Computed values

BaF2(111), reaction Ba* + TMEDA(g) → Ba(TMEDA)* (TMEDA = tetramethylethylenediamine) at a top Ba atom (originally bonded to 7 F), 1.48 nm² cell by rev-vdW-DF2//r2SCAN+rVV10 (remark: not checked against measurements) => reaction energy of ligand uptake -0.81 eV
unmodified β-Ga$_{2}$O$_{3}$(010) surface, reaction Ga* + Hacnac(g) → Ga(acnac)* + H* (on O) (acnac = 4-iminopent-2-en-2-olate) at a top Ga atom (originally bonded to 3 O), in-plane supercell area: 1.37 nm2 by ωB97M-V//r2SCAN+rVV10 (remark: not checked against measurements; the surface is metastable, as it has a lower form) => reaction energy of ligand uptake -4.01 eV
(100) surface of HfF$_{4}$ with one extra HfF$_{4}$ unit, reaction HfH* + F* + H2(g) → HfH2* + HF(g) at the added Hf atom (originally bonded to 6 F), in-plane supercell area: 1.52 nm2 by rev-vdW-DF2//r2SCAN+rVV10 (remark: not checked against measurements) => reaction energy of ligand uptake 2.01 eV
β-ZrF$_{4}$(100) with one ZrF$_{4}$ adunit, reaction Zr(CH3CN)* + CH3CN(g) → Zr(CH3CN)2* at the added Zr atom (originally bonded to 6 F), in-plane supercell area: 1.54 nm2 by RPBE//r2SCAN+rVV10 (remark: not checked against measurements) => reaction energy of ligand uptake 0.11 eV
α-AlF3(01-12) at its fivefold site, reaction Al(tfac)2* + F* + Htfac(g) → Al(tfac)3* + HF(g) (tfac = trifluoroacetylacetonate) at a top Al atom (originally bonded to 5 F), 1.92 nm² cell by ωB97M-V//r2SCAN+rVV10 (remark: not checked against measurements; a state may be metastable; crowded by its periodic images) => reaction energy of ligand uptake 1.20 eV
(100) LiF surface, reaction Li* + en(g) → Li(en)* (en = ethylenediamine) at a top Li atom (originally bonded to 5 F), in-plane supercell area: 1.18 nm2 by ωB97M-V//r2SCAN+rVV10 (remark: not checked against measurements) => reaction energy of ligand uptake -0.72 eV
adatom-bearing Rh(111), reaction Rh(acac)2* + Hacac(g) → Rh(acac)3* + 0.5 H2(g) at the added Rh atom (originally bonded to 3 Rh), in-plane supercell area: 1.55 nm2 by r2SCAN+rVV10 (remark: not checked against measurements; a state may be metastable; crowded by its periodic images; its electronic state is in doubt; r2SCAN+rVV10's magnetism here may be an artefact) => reaction energy of ligand uptake -0.97 eV
ScF$_{3}$(100) at its fivefold site, reaction Sc(dmae)2* + F* + Hdmae(g) → Sc(dmae)3* + HF(g) (dmae = 2-dimethylaminoethoxide) at a top Sc atom (originally bonded to 5 F), in-plane supercell area: 1.62 nm2 by rev-vdW-DF2//r2SCAN+rVV10 (remark: not checked against measurements; a state may be metastable; crowded by its periodic images; includes a rearrangement of the surface) => reaction energy of ligand uptake -0.20 eV
FeF$_{3}$(01$\bar{1}$2) at its fivefold site, reaction Fe(CH3)2* + F* + CH4(g) → Fe(CH3)3* + HF(g) at a top Fe atom (originally bonded to 5 F), in-plane supercell area: 1.33 nm2 by rev-vdW-DF2//r2SCAN+rVV10 (remark: not checked against measurements; a state may be metastable; its electronic state is in doubt) => reaction energy of ligand uptake 1.20 eV
fluorinated m-ZrO$_{2}$($\bar{1}$11) with 18.0 F/nm², reaction Zr* + F* + Hdmae(g) → Zr(dmae)* + HF(g) (dmae = 2-dimethylaminoethoxide) at a top Zr atom (originally bonded to 6 F; already out on the surface, 6.4 Å from its lattice site), surface: rebuilt, cell area: 1.33 nm² by ωB97M-V//r2SCAN+rVV10 (remark: not checked against measurements; the surface has many rebuilt forms, and lower ones may exist; the surface is metastable, as it has a lower form) => reaction energy of ligand uptake -1.08 eV
MgF2(110), reaction Mg(C2H5)* + F* + Zn(C2H5)2(g) → Mg(C2H5)2* + ZnF(C2H5)(g) at a top Mg atom (originally bonded to 5 F), 1.58 nm² cell by ωB97M-V//r2SCAN+rVV10 (remark: not checked against measurements) => reaction energy of ligand uptake 2.52 eV
GaF$_{3}$(01$\bar{1}$2) at its fivefold site, reaction GaH* + F* + SiH4(g) → GaH2* + SiH3F(g) at a top Ga atom (originally bonded to 5 F), in-plane supercell area: 2.01 nm2 by HSE06-D3(BJ)//r2SCAN+rVV10 (remark: not checked against measurements; a state may be metastable) => reaction energy of ligand uptake 0.21 eV